{"formula": "Al2Ca2MnO13Si3", "sg": "P21/m", "xc": "HSE06", "sizes of the largest moments within atomic spheres (Mn) [μB]": 2.60}
{"formula": "CeCuF8Na2", "sg": "P-1", "xc": "HSE06", "sizes of the largest moments within atomic spheres (Cu) [μB]": 0.81}
{"formula": "CCo2HfSi", "sg": "Cmcm", "xc": "HSE06", "sizes of the largest moments within atomic spheres (Co) [μB]": 1.00, "sizes of the largest moments within atomic spheres (Hf) [μB]": 0.13}
{"formula": "BaN", "sg": "C2/m", "xc": "HSE06", "sizes of the largest moments within atomic spheres (N) [μB]": 0.24}